optB88-vdW//r2SCAN+rVV10 gives RuO4 adsorbed on a full inhibitor layer of 2,2,6,6-tetramethyl-3,5-heptanedione (enol) (bound by Hthd + NH2* → C11H19O2* + NH3; 1.7 per nm²) on a-Si3N4 with 4.3 NH2/nm² and 4.3 NH/nm² (lateral cell area: 1.16 nm²) (remark: not checked against measurements; its electronic state is in doubt; one patch of a glass that a learned potential made; the slab has a lower form) a molecular adsorption energy (negative if bound) of -0.66 eV.
r2SCAN+rVV10 gives trimethylindium adsorbed on TiN(100) (clean surface) (lateral cell area: 1.16 nm²) (remark: not checked against measurements) a molecular adsorption energy (negative if bound) of -1.48 eV.
r2SCAN+rVV10 gives bis(ethylcyclopentadienyl)ruthenium adsorbed on a full inhibitor layer of trimethoxy(propyl)silane (bound by Si(nPr)(OMe)3 → SiC5H13O2* + CH2O* + ½ H2; 2.0 per nm²), less one molecule per cell, on bare molybdenum(110) (lateral cell area: 1.54 nm²) (remark: not checked against measurements) a molecular adsorption energy (negative if bound) of -1.77 eV.
rev-vdW-DF2//r2SCAN+rVV10 predicts that HfCl4 adsorbed on a full inhibitor layer of thiophene (bound by thiophene → C4H4S*; 2.7 per nm²) on bare tungsten(110) (lateral cell area: 1.48 nm²) (remark: not checked against measurements) has a molecular adsorption energy (negative if bound) of -0.64 eV.
HSE06-D3(BJ)//r2SCAN+rVV10 predicts that bis(ethylcyclopentadienyl)ruthenium adsorbed on a full inhibitor layer of bis(dimethylamino)dimethylsilane (bound by SiMe2(NMe2)2 + H* → SiC4H12N* + C2H7N; 1.8 per nm²) on OH-terminated amorphous Al2O3 (7.2 OH nm⁻²) (lateral cell area: 1.11 nm²) (remark: not checked against measurements; one patch of a glass that a learned potential made; the slab has a lower form) has a molecular adsorption energy (negative if bound) of -0.77 eV.
ωB97M-V//r2SCAN+rVV10 predicts that acetic acid adsorbed on OH-terminated amorphous TiO2 (4.1 OH nm⁻²) (lateral cell area: 1.46 nm²) (remark: not checked against measurements; one patch of a glass that a learned potential made) has a molecular adsorption energy (negative if bound) of -1.28 eV.
optB88-vdW//r2SCAN+rVV10 predicts that (dimethylamino)dimethyl(3,3,3-trifluoropropyl)silane adsorbed on bare Cu(111) (0.88 nm² cell) (remark: not checked against measurements; crowded by its periodic images) has a molecular adsorption energy (negative if bound) of -1.02 eV.
r2SCAN+rVV10 predicts that bis(cyclopentadienyl)dihydridomolybdenum adsorbed on bare ruthenium(0001) (lateral cell area: 1.01 nm²) (remark: crowded by its periodic images; the adsorbed molecule has a nearly broken bond) has a molecular adsorption energy (negative if bound) of -4.31 eV.
optB88-vdW//r2SCAN+rVV10 predicts that N,N-dimethylaniline adsorbed on methylated a-SiO2 representing SiOCH, with surface densities of 2.8 nm⁻² for Si-CH3 and 1.4 nm⁻² for OH (lateral cell area: 1.45 nm²) (remark: not checked against measurements; one patch of a glass that a learned potential made; the slab may have a lower form) has a molecular adsorption energy (negative if bound) of -1.11 eV.
HSE06-D3(BJ)//r2SCAN+rVV10 predicts that bis(ethylcyclopentadienyl)ruthenium adsorbed on a full inhibitor layer of 3-hexyne (bound by hexyne + H* → C6H11*; 2.5 per nm²) on OH-terminated amorphous HfO2 (6.7 OH nm⁻²) (lateral cell area: 1.19 nm²) (remark: not checked against measurements; one patch of a glass that a learned potential made) has a molecular adsorption energy (negative if bound) of -0.75 eV.
optB88-vdW//r2SCAN+rVV10 predicts that MoCl5 adsorbed on a full inhibitor layer of 3-hexyne (bound by hexyne → C6H9* + ½ H2; 3.4 per nm²), less one molecule per cell, on bare cobalt(0001) (lateral cell area: 1.47 nm²) (remark: not checked against measurements) has a molecular adsorption energy (negative if bound) of -2.42 eV.
HSE06-D3(BJ)//r2SCAN+rVV10 gives butylphosphonic acid adsorbed on H-terminated Si(100)-(2×1), one H per surface dimer atom (lateral cell area: 1.18 nm²) (remark: not checked against measurements) a molecular adsorption energy (negative if bound) of -0.80 eV.